Calculated properties

BaAu<sub>2</sub> [P6/mmm] / vdW-DF / heat of formation: -0.90 eV per atom
TlICl6 [R-3m] / r2SCANh / calculated energy band gap: 2.69 eV